Computed values

Formula & System & Method & Remark & Gibbs free energy barrier at 25 °C (largest rise from the reactants or any preceding minimum) [kJ/mol] & log10 of the Eyring rate constant per bond (s⁻¹) at 25 °C and 1 M preassociated etchant \\
\hline
wet-chemical scission of the organosilicate low-k model compound SiF3–CH3 at its Si–C bond by two molecules of HF in aqueous medium & 3 further explicit waters, etchant at 1 mol/L, its parts already together, associative path & DLPNO-CCSD(T)/CBS//B3LYP-D4 plus ωB97M-V/SMD solvation & this method missed its lab check & 151.9 & -13.8 \\